Simulation summary

Meep, on r2SCAN with the gap of HSE06 gives Pd$_8$O$_4$BrCl$_7$ (space group P1, triclinic) an extinction ratio of the wire-grid polariser at a wavelength of 193 nm of 42.8 dB and a TM transmittance of the wire-grid polarizer at 193 nm of 29 %. Meep, on r2SCAN gives ilmenite-type nickel titanate (gap: own, wavelength: 193, period: 100, width: 30, height: 150) an extinction ratio of the wire-grid polariser at a wavelength of 193 nm of 28.7 dB and a TM transmittance of the wire-grid polarizer at 193 nm of 27 %. an index that was given by hand predicts that ZnTa2O6 (space group Pbcn) (gap: HSE06, wavelength: 193, period: 100, width: 30, height: 150) (remark: with an index that was given by hand) has an extinction ratio of the wire-grid polariser at a wavelength of 193 nm of 50.5 dB, a TM transmittance of the wire-grid polarizer at 193 nm of 28 %, a n (film, λ = 193 nm) of 2.20 and a 193 nm k value of the film of 1.20. Meep, on r2SCAN gives La$_7$Mg$_2$N$_8$ (space group P6$_3$/mmc, hexagonal) an extinction ratio of the wire-grid polariser at a wavelength of 193 nm of 38.2 dB and a TM transmittance of the wire-grid polarizer at 193 nm of 26 %.